| crystal | space group | system | functional | result |
|---|---|---|---|---|
| TaNbSe8I | I422 | - | PBEsol | energy relative to the composition-weighted average of Ta₂Se₈I and Nb₂Se₈I in their I422 forms 0.189 meV atom⁻¹ |
| V₂WGe₆ (001) | C222, No. 21 | 19.9 Å film | PBE | nearest-neighbor distance averaged over all atoms 2.564 Å; film thickness measured between the outermost atomic centers 18.17 Å; shortest interatomic distance 2.458 Å |